Within r2SCAN+SOC, the (100) facet of tetragonal Ti5WZn2 in I4/mmm (4.5 Å film) is found to have a density of states within about 0.2 eV of the Fermi energy of 1.452 states/eV per atom. V4O2H7F in P1 was studied in GGA-PBEsol, where its bulk modulus equals 64 GPa. Within HSE, Tl2ZrSe3 in P21/m is found to have a theoretical lowest direct bandgap of 1.129 eV. Substitutional cobalt on the manganese site (Co_Mn) in cubic MnRh2Ga in Fm-3m (1 in 8) was studied in r²SCAN, where its a-axis length equals 6.017 angstrom, its ⟨d⟩ from the doped site to its 8 NNs equals 2.571 angstrom and its relative change in mean atomic volume equals -0.177 %. Within HSE, monoclinic RuRh4 in C2/m is found to have a density of states within about 0.4 eV of the Fermi energy of 0.879 states/eV per atom. Within r²SCAN, monoclinic ordered Al0.5Ga1.5SiO5 in Cm is found to have a total (electronic + ionic) dielectric constant of 22. A thin film exposing the (100) face of Au3Sn4 (about 8 Å thick (on the ordered crystal's own axes), with Ge for the outermost Sn) was studied in GGA-PBEsol (remark: doubtful), where its E_vac − EF equals 4.4 eV. Within GGA-PBEsol, orthorhombic Co3Ni3Cu10 in Cmmm is found to have a magnetization M of 0.4 μB per atom. Sn2PbTeO4Br2 in Amm2 was studied in MS2 (remark: doubtful: it includes the strain energy of another functional's geometry), where its E_f equals -1.2 eV/atom. Substitutional phosphorus on the oxygen site (P_O) in cubic perovskite barium zirconium oxide (1 in 24) was studied in r²SCAN, where its ⟨d⟩ from the doped site to its 2 NNs equals 2.440 angstrom and its relative change in mean atomic volume equals 3.026 %. Within HSEsol, a (110) film of MnNi2Al3 (about 8 Å thick, with Ga for the outermost Al) is found to have a theoretical bandgap energy of 0.0 eV. A neutral cobalt antisite on the scandium site (Co_Sc) in cubic ScCoCuIn in F-43m (32-atom cell, from the pure elements) was studied in GGA-PBEsol (remark: doubtful), where its defect formation energy equals 1.8 eV. Within revTPSS, substitutional zirconium on the lead site (Zr_Pb) in tetragonal lead diselenide (PbSe2) in I4/mcm (1 in 8) (remark: doubtful: it includes the strain energy of another functional's geometry) is found to have a substitution energy of -1.5 eV. Substitutional lead on the aluminum site (Pb_Al) in trigonal Ca3Al3Si2NbO14 in P321 (1 in 6) was studied in PET-OMat-S (machine-learned potential), where its substitution energy equals 6.5 eV. Within r²SCAN, substitutional zinc on the indium site (Zn_In) in monoclinic indium orthotantalate (12.5% Zn) is found to have a cell spin magnetic moment of 0.997 Bohr magnetons and a largest atomic spin magnetic moment of 0.123 Bohr magnetons. Within r2SCAN+rVV10, substitutional cobalt on the titanium site (Co_Ti) in cubic titanous fluoride (TiF3) in Pm-3m (1 in 8) (remark: doubtful: the run may have ended in a false, metastable or unconverged electronic or spin state) is found to have a density of states within about 0.4 eV of the Fermi energy of 0.473 states/eV per atom, a spin polarisation near the Fermi level of 45.29 %, a cell spin magnetic moment of 8.369 Bohr magnetons and a largest atomic spin magnetic moment of 2.535 Bohr magnetons.